formula	symmetry	system	functional	remark	result	experimental value
LaBiAl2O6	No. 123	-	SevenNet-l3i5 (machine-learned potential)	-	cell volume per atom 11.0 A^3/atom	-
Mg3OSe2	No. 71	-	PBEsol	-	formation energy from the elements -1.53 eV/atom	-
V6OsCo	No. 200	-	r2SCAN	-	cell volume per atom 13.0 A^3/atom	-
C14H24N2NiO15P4	No. 15	pressure: 0.5 GPa	M08-SO	-	largest single-site spin moment (m_max) 1.734 Bohr magnetons	-
NbPd5Si	No. 123	-	LDA	doubtful: it includes the strain energy of another functional's geometry	formation energy from the elements -0.53 eV/atom	-
Nb2PtCo3	No. 166	-	MACE-MPA-0 (machine-learned potential)	-	cell volume per atom 13.8 A^3/atom	-
LiZrPdAl	No. 215	-	rMS-RPBEl	-	density of states within about 0.4 eV of the Fermi energy 0.293 states/eV per atom; ΔE vs. F-43m order 139.2 meV per atom	-
MgCdAgInS4	No. 8	+1.8% shear, axes [001] and [010]	PET-MAD-S 1.6 (machine-learned potential)	-	strain energy per atom 0.307 meV per atom; σ_shear 0.243 GPa	-
PdIn	Pm-3m	-1.5% biaxial strain in the (111) plane	GW (G₀W₀@PBE)	-	computed band gap E_g 0.00 eV	unstrained PdIn (B2, Pm-3m): band gap 0 eV (a metal, no gap)
C6H8As2O4S	No. 11	-	HSE12	-	computed band gap E_g 1.98 eV	-
Mn2FePtPd2	No. 99	using the Mn2FePtNi2 cell parameters	mBEEF	-	density of states within about 0.2 eV of the Fermi energy 0.425 states/eV per atom; DOS spin polarization near E_F -39.05 %; largest single-site spin moment (m_max) 3.951 Bohr magnetons	-
XeC2O4F2	No. 12	-	HSE06+D3(BJ)	doubtful	directionally averaged hole effective mass (harmonic mean) 4.670 m0	-
C4H6N2O4	P-1	at 1 GPa	r2SCAN+D3(BJ)	doubtful	directionally averaged hole effective mass (harmonic mean) 3.195 m0	-
MgBeHg2Te4	No. 156	-	HLE17	-	electron effective mass 0.10 m0	-
Rb2FeSe2	No. 72	-	PBEsol	-	G_VRH 9.48 GPa; Hill Young's modulus E_H 24.91 GPa; largest single-site spin moment (m_max) 3.236 Bohr magnetons; Poisson's ratio (Hill) 0.314; polycrystalline longitudinal sound velocity 2.894 km s⁻¹; transverse wave speed c_T in a polycrystalline solid 1.508 km s⁻¹	-
Ba2UCdO6	Fm-3m	-	PBEsol+U	doubtful	electron effective mass 1.77 m0	-
Sc3TiO	No. 221	-	HSE06	not the ground state; without LO-TO splitting	highest Γ-point phonon frequency 356 cm⁻¹	-
CdFe2O4	Imma	on the lattice of MgFe2O4	PBEsol	-	polycrystalline longitudinal sound velocity 6.549 km s⁻¹; transverse wave speed c_T in a polycrystalline solid 2.522 km s⁻¹; elastic Debye temperature θ_D 393.5 K	-
C2H6Mg	No. 14	-	HSE06+D3(BJ)	-	computed band gap E_g 4.90 eV	-
Nb2GaSn3	No. 43	-	HSE06	-	cell volume per atom 21.6 A^3/atom	-
HfV2N	No. 129	-	PET-OMAD-S (machine-learned potential)	-	formation energy from the elements -0.97 eV/atom	-
PdCu2Si	No. 123	-	PBEsol	doubtful	Fermi velocity averaged over the Fermi surface 7.397 10⁵ m/s	-
Ga3Se2S	No. 156	+1.5% equibiaxial strain in (0001)	r2SCAN+D3(BJ)	-	directionally averaged hole effective mass (harmonic mean) 0.333 m0; strain energy per atom 3.985 meV per atom; mean in-plane stress (negative in compression) 1.908 GPa	-
Sc4Ag2LiAl	No. 166	-	r2SCAN	-	ρ 4.446 g cm⁻³; average nearest-neighbor distance ⟨d_NN⟩ 2.941 Å; lattice parameter along the a axis 4.831 Å; unit-cell parameter c 23.81 Å; mean bond length between the Li site and its 8 nearest neighbours 2.985 Å	-